Computed values

r2SCAN run on zinc-blende GaAs [No. 216], Be–Sn defect pair (Be_Ga–Sn_Ga), charge state 0, Cs symmetry finished: mean distance from Be to 4 As neighbours (for the defect's Be, 64-site cell, one k-point) = 2.290 Å, net spin moment = 0 μB